Calculated properties

Q: What does RPBE//r²SCAN+rVV10 give for the reaction Ga-O-H* + GaMe3 → Ga-O-GaMe2* + CH4 (next cycle's ligand exchange; following O-H* + GaMe3 → O-GaMe2* + CH4 and then O-GaMe2* + H2O → O-GaMe(OH)* + CH4 and then O-GaMe(OH)* + H2O → O-Ga(OH)2* + CH4; the grafted Ga is bonded to one O and one OH of the surface) on α-cristobalite SiO2(101) with 4.9 single silanols per nm² (1.63 nm² cell) (remark: r2SCAN+rVV10 missed its lab check on barriers; a higher saddle may lie on the way; a lower path may exist; the starting surface has a lower form)?
A: The Ea (from the adsorbed state) is 0.98 eV, the barrier height measured from the separated reactants is 0.83 eV and the reverse barrier height measured from the adsorbed product state is 1.61 eV.